crystal; symmetry; method; remark; mixing energy relative to Ru₂Al₃ and Ru₂Ge₃ in the I4/mmm structure [meV per atom]
AlRu₄Ge₅; #38; DFT-r2SCAN; doubtful: the cell and its end members may not have kept one structure; -3.120